{"compound": "β-Si3N4(0001) with 6.0 NH2 and 6.0 NH per nm²", "system": "band of the symmetric Si-H stretch of SiH2 bonded to I and N (one mode per cell) at the reacting site after the step N-H* + SiH2I2 → N-SiH2I* + HI, 1.5 nm² cell", "method": "rev-vdW-DF2", "remark": "such values missed their lab check in r2SCAN+rVV10; the product may have lower forms", "harmonic frequency [cm-1]": 2152}